HSE06 gives a hydrogen dopant on an arsenic site (H_{As}) in luzonite Ga0.75Al0.25As (ordered alloy) a distance from the H atom to its nearest neighbour, Al (charge +2) of 1.66 Å, a displacement of the H atom from the lattice site (charge +2) of 0.66 Å, a distance from the H atom to its nearest neighbour, Al (charge 0) of 1.84 Å, a displacement of the H atom from the lattice site (charge 0) of 1.26 Å, a distance from the H atom to its nearest neighbour, Ga (charge -2) of 1.61 Å and a displacement of the H atom from the lattice site (charge -2) of 1.13 Å.